When the (010) face of ordered Ta0.25Nb0.75As0.5P0.5 (Cm, No. 8) (5.1 Å film) is calculated with HSE06, the calculated band gap is 0.00 eV.
We ran PBEsol on the neutral Si vacancy (VSi) in AlSrSiN3 (P2_1, No. 4) (48-atom cell) (remark: doubtful: the moment doesn't fit the electron count, so bands are partly filled on this k-mesh) and found that its calculated widest gap in the density of states around EF is 2.907 eV and its calculated E_gap (HOMO-LUMO) is 0.000 eV.
We ran PBEsol on a neutral Tl-on-Cs antisite in CsTlO2 (R-3m) (28-atom cell) and found that its calculated widest gap in the density of states around EF is 1.202 eV and its calculated E_gap (HOMO-LUMO) is 1.202 eV.
We ran SevenNet-l3i5 (machine-learned potential) on ordered HfSi0.5Ge0.5O4 (I-4m2, No. 119) and found that its mixing energy relative to HfSiO4 and HfGeO4 in the I41/amd structure is 4.717 meV atom⁻¹.
When Zn substituting for Al (site 1 of 3) in WAl5 (P6322) (1 in 40) is calculated with r2SCAN, the density of states N(E) averaged over approximately EF ± 0.4 eV is 0.170 states/eV per atom.
When the (11-20) face of TaTlF6 (R-3m, No. 166) (11.6 Å film) is calculated with MS1, the VBM depth below vacuum is 8.92 eV.
We ran r²SCAN+D3(BJ)-ATM on VTa2Na9Te12 (P3m1, No. 156) and found that its directionally averaged hole effective mass (harmonic mean) is 0.425 m0.
We ran HISS on SnFe2U2 (P4/mbm, No. 127) and found that its density of states N(E) averaged over approximately EF ± 0.2 eV is 0.303 states/eV per atom.
When Ti2FeCoSb2 (R3m) is calculated with PBEsol, the density of states N(E) averaged over approximately EF ± 0.2 eV is 1.048 states/eV per atom, the degree of spin polarisation around EF is -45.99 %, the isotropic shear modulus μ (Hill approximation) is 60.15 GPa, the Hill Young's modulus EH is 159.1 GPa, the c11 is 224.3 GPa and the c12 is 107.7 GPa.
We ran r²SCAN+rVV10 on the (001) face of Ir2Cr (Cmcm, No. 63) (6.4 Å film) and found that its work function is 5.31 eV.
We ran PBEsol on the (010) face of ordered Sc0.4In0.4Ga0.2N (Immm, No. 71) (9.1 Å film) and found that its surface energy is 0.97 J/m2.
We ran r2SCAN on Cr substituting for W (site 3 of 3) in Ta6W5Al (C2/m) (1 in 10) and found that its lattice parameter a is 7.861 Å, its unit cell dimension b is 13.70 Å, its cell parameter along the c axis is 4.539 Å, its average distance from the impurity site to the 14 nearest atoms is 2.956 Å and its volume change per atom is -0.983 %.
When the (0001) face of corundum-type gallium sesquioxide (6.7 Å film) is calculated with r2SCAN, the ⟨dNN⟩ is 1.865 Å, the film thickness (nucleus to nucleus) is 4.559 Å and the shortest interatomic distance d_min is 1.779 Å.
When Sr2LaLuF10 (C2) is calculated with r2SCAN, the volume per atom is 14.1 Å³ per atom.
When the neutral N vacancy (VN) (next to 3 Sc and 3 Y) in InSc2Y3N6 (P-3m1, No. 164) (48-atom cell) is calculated with HSE06, the calculated widest gap in the density of states around EF is 0.656 eV and the calculated E_gap (HOMO-LUMO) is 0.000 eV.
When Ge substituting for Si in orthorhombic Ba2SiO4 (Pnma) (1 in 4) is calculated with HSE06, the calculated widest gap in the density of states around EF is 6.211 eV and the calculated E_gap (HOMO-LUMO) is 6.211 eV.
We ran PET-OMat-S (machine-learned potential) on Ge substituting for Sn (GeSn) in SnSrTeO6 (P312, No. 149) (1 in 6) and found that its ΔE_sub is -0.05 eV.
We ran PBEsol on a neutral Sn-on-Zn antisite (site 2 of 3) in CdZn3SnO6 (R3m) (33-atom cell, from the pure elements) and found that its E_form is -0.54 eV.
We ran PBEsol on the (100) face of RhMnSrGe2 (I-4m2, No. 119) (4.1 Å film) and found that its density of states N(E) averaged over approximately EF ± 0.2 eV is 0.696 states/eV per atom, its degree of spin polarisation around EF is -14.49 % and its maximum local spin moment is 3.545 Bohr magnetons.
We ran PBEsol on BiGaCsH (P3m1, No. 156) and found that its softest optical mode frequency at q = 0 (negative if unstable) is 57.46 cm⁻¹.
When a neutral N interstitial defect (N_i) in NiPdCo4Fe6 (P2/m, No. 10) (24-atom cell, from the pure elements) is calculated with PBEsol, the E_form is -0.28 eV.
When a (0001) thin film of Cu2IrMg4 (about 14 Å thick (on the ordered crystal's own axes), with Al for the outermost Mg) is calculated with HSE06, the density of states N(E) averaged over approximately EF ± 0.2 eV is 0.395 states/eV per atom.
When Fe substituting for Co (FeCo) in NiCoZr2Sb2 (Fdd2, No. 43) (1 in 4) is calculated with r2SCAN, the density of states N(E) averaged over approximately EF ± 0.4 eV is 0.413 states/eV per atom.
We ran r²SCAN+SOC on Bi2In12AgCu (I4/mmm, No. 139) and found that its density of states N(E) averaged over approximately EF ± 0.4 eV is 0.420 states/eV per atom.
When IrLi2Br4Cl2 (P-1, No. 2) is calculated with r²SCAN+D3(BJ), the average distance from Br to its 3 nearest neighbors is 2.608 Å.
We ran HSE06 on the (100) face of Cu2Y3 (Cmmm, No. 65) (6.6 Å film) and found that its work function is 3.02 eV.
We ran HSE12+SOC on a two-dimensional crystal of HgPF6Br (P1, No. 1) (2 layers) and found that its effective mass of electrons is 0.45 m0.
When ordered SnW0.5Mo0.5S4 (P3m1, No. 156) is calculated with HSE06+D3(BJ), the calculated widest gap in the density of states around EF is 0.353 eV and the calculated E_gap (HOMO-LUMO) is 0.353 eV.
When the (100) face of CuSr2Ge2O7 (P-42_1m, No. 113) (8.3 Å film) is calculated with r²SCAN+D3(BJ), the conduction band minimum below the vacuum level is 3.71 eV.
When Nb3TaTi3C7 (R3m, No. 160) is calculated with optB88-vdW (remark: doubtful: it includes the strain energy of another functional's geometry), the formation enthalpy is -0.86 eV per atom.
When a (100) thin film of MoV2Nb8 (about 8 Å thick (on the ordered crystal's own axes), with Ta for the outermost V) is calculated with optB88-vdW, the density of states N(E) averaged over approximately EF ± 0.2 eV is 1.120 states/eV per atom.
We ran r2SCAN on Sc substituting for Zr (ScZr) in ZrHf2C2 (R-3m, No. 166) (1 in 7) and found that its density of states N(E) averaged over approximately EF ± 0.4 eV is 0.465 states/eV per atom.